Compound & Case & Functional & Remark & Largest barrier from a minimum on the path itself [eV] \\
\hline
clean distorted cubic-phase TaN(100) & reaction MoO2(acac)2 → C10H13MoO6* + H* (by C-H scission, with the H going to the surface's N; MoO2(acac)2 = bis(acetylacetonato)dioxomolybdenum), cell footprint 1.54 nm² & RPBE//r2SCAN+rVV10 & r2SCAN+rVV10 missed its lab check on barriers; crowded by its periodic images; its electronic state is in doubt; other bonds change too; the ideal slab's distortion is peculiar to this cell & 1.39 \\
rutile SnO$_2$(110) with 4.7 nm⁻² terminal OH and 4.7 nm⁻² bridging OH & reaction O-H* + MoOCl4 → O-MoOCl3* + HCl, cell footprint 1.29 nm² & HSE06-D3(BJ)//r2SCAN+rVV10 & r2SCAN+rVV10 missed its lab check on barriers; a higher saddle may lie on the way; a lower path may exist; other bonds change too; sensitive to the slab's thickness; the products lie above the transition state; the saddle covers only an earlier part of the step; the saddle covers only part of the step; the saddle may be that of another motion & 0.22 \\